K2PbHfTe4 (space group No. 10); DFT (r2SCAN) (remark: without LO-TO splitting); highest phonon wavenumber at q = 0 (without LO–TO splitting): 149 cm^-1
Ta8MnMo (space group No. 2), at 5 GPa; DFT (r2SCAN) (remark: without LO-TO splitting); highest phonon wavenumber at q = 0 (without LO–TO splitting): 255 cm^-1
Sn5Ge4Si (space group No. 44); DFT (r2SCAN) (remark: without LO-TO splitting); highest phonon wavenumber at q = 0 (without LO–TO splitting): 345 cm^-1
K2H2S (space group No. 15); DFT (r2SCAN) (remark: without LO-TO splitting); highest phonon wavenumber at q = 0 (without LO–TO splitting): 4229 cm^-1